Q: What does r2SCAN give for a Zn atom (bonded to 4 O; 3.25 Å from the defect) at an O vacancy (charge 0; the missing O was bonded to 2 In and 1 Ga; nearest metals Ga at 1.9 Å, In at 1.9 Å, In at 2.4 Å, Zn at 3.3 Å and Zn at 3.4 Å) in low-density amorphous structure of InGaZnO4 at 4.75 grams per cubic centimetre (remark: such values missed their lab check; a learned potential made the glass; the structure isn't a minimum in HSE06)?
A: The nuclear quadrupole coupling constant C_Q of ⁶⁷Zn is 38.6 MHz and the asymmetry parameter η of the electric field gradient tensor is 0.74.